the lithium ruthenium bromide Li2RuBr6 [R-3] was studied in r2SCAN+rVV10, where its reflectance at 589 nm equals 16.39 %, its refractive index at 589 nm equals 2.263, its extinction coefficient at 589 nm equals 0.423, its refractive index at 193 nm equals 1.638 and its extinction coefficient at 193 nm equals 0.092.
The (10-10) face of HfCoAl intermetallic [P-62m] (slab thickness = 17.7 Å) was studied in SCAN+rVV10, where its work function equals 4.11 eV.
The (110) face of hafnium zirconium vanadium nitride Hf2Zr2VN5 [C2/m] (slab thickness = 11.9 Å) was studied in DFT (r2SCAN) (remark: doubtful), where its net moment equals 0.01 μB per atom.
Within DFT (r2SCAN), neutral nitrogen on the bromine site in Li5NBr2 [Immm] (pure-element reservoirs, 40-atom supercell) is found to have a defect formation energy of 6.17 eV.
Indium substituting for lead in francium lead fluoride FrPbF3 [R3c] (substitution level 1/6) was studied in DD-r2SCANH, where its computed gap between filled and empty levels equals 2.532 eV, its net spin moment of the cell equals 1 μB and its largest spin moment on one atom equals 0.501 μB.
ScTi2N3 [Immm] was studied in DFT-PBEsol, where its volume equals 9.8 Å³ per atom.
Nb substituting for Ti in NiAs-type TiSe [P63/mmc] (1 in 18) was studied in DFT-PBEsol, where its substitution energy equals 0.94 eV.
A (001)-oriented slab of hafnium zirconium copper silicide HfZrCuSi4 (slab thickness of about 7 Å, surface indexed in the ordered cell) was studied in hybrid DFT (HSE06), where its work function equals 4.30 eV.
Within WC, gallium substituting for zinc (next to 6 Cu and 8 Zn) in Cu4Zn3 intermetallic [I4/mmm] (substitution level 1/15) is found to have a density of states within about 0.4 eV of the Fermi level of 0.252 states/eV per atom.
Within DFT (r2SCAN), antimony substituting for aluminum in Pt2CuAl intermetallic [P4/mmm] (substitution level 1/8) is found to have a density of states within about 0.4 eV of the Fermi level of 0.225 states/eV per atom.
Within DFT (r2SCAN), silver substituting for cadmium (site 3 of 4) in Cd4Zn2SeTe5 [P1] (substitution level 1/8) is found to have a computed widest gap near the Fermi level of 0.861 eV and a computed gap between filled and empty levels of 0.000 eV.
Within DFT-PBEsol, IrCo3Si2 [Pmc21] is found to have a density of states within about 0.4 eV of the Fermi level of 0.872 states/eV per atom, a spin polarisation near the Fermi level of -7.22 % and a largest spin moment on one atom of 0.591 μB.